Calculated properties

HSE06 on r2SCAN geometries predicts that an O atom (bonded to 2 Ga and 1 Zn; 2.07 Å from the defect) at interstitial H (charge +1; as a hydroxyl; nearest metals Ga at 2.5 Å, Ga at 2.6 Å, Ga at 2.7 Å, Zn at 2.9 Å and Ga at 2.9 Å) in amorphous gallium-zinc oxide (2:1 Ga:Zn) (remark: such values missed their lab check; a learned potential made the glass; includes a lasting rearrangement of the glass) has a quadrupole coupling C_Q of ¹⁷O of 4.96 MHz.
r2SCAN molecular dynamics gives the recoil ejection of HfF from the surface of rearranged form of amorphous HfO2 with F, then modified (O replaced by 2 F: 3.3 per nm²) (kick along the outward normal to the group HfF as a whole, which has 1 Hf-O and 5 Hf-F bonds to the surface and whose Hf lies 2.21 Å below the highest atom, 1.19 nm² cell at 0 K, one trajectory after a recoil of 15.31 eV) (remark: may be off, as the trajectory didn't conserve energy well; a learned potential made the glass) a gain in potential energy (at 14.71 fs) of 1.57 eV, a gain in potential energy (at 27.47 fs) of 3.17 eV, a gain in potential energy (at 46.53 fs) of 4.45 eV, a gain in potential energy (at 65.2 fs) of 5.67 eV, a gain in potential energy (at 88.45 fs) of 5.97 eV and a gain in potential energy (at 114.45 fs) of 6.95 eV.
HSE06 gives a pair made of lanthanum replacing hafnium and lanthanum replacing zirconium (La(Hf)–La(Zr)) in ordered Hf0.5Zr0.5O2 [Pc] (polar orthorhombic phase, Hf and Zr in alternate (001) planes, charge -1, spin 1/2, about C1 symmetry, nucleus: La with 8 O at 2.21 to 3.02 Å, part of the defect, 4.71 Å from the atom with the most spin) (remark: this charge is never the stable one; the defect's images may have set the spin's place) a net spin on the atom (in its Voronoi cell) of 0.008 electrons, a net s spin on the atom (in its PAW sphere) of 0.001 electrons, a net p spin on the atom (in its PAW sphere) of 0.006 electrons and a net f spin on the atom (in its PAW sphere) of 0.001 electrons.
HSE06 gives a pair made of gallium replacing aluminum and zinc replacing aluminum (Ga(Al)–Zn(Al)) in corundum (aluminum(III) oxide) (charge +1, spin 1, about C1 symmetry, nucleus: Zn with 6 O at 1.92 to 2.23 Å, part of the defect, 2.23 Å from the atom with the most spin) (remark: HSE06, which gave the structure, may spread the hole too far; the isotropic part lacks core polarization) an isotropic ⁶⁷Zn hyperfine coupling a of -57.5 MHz and an axial ⁶⁷Zn hyperfine coupling b (A∥ = a + 2b) of -5.17 MHz.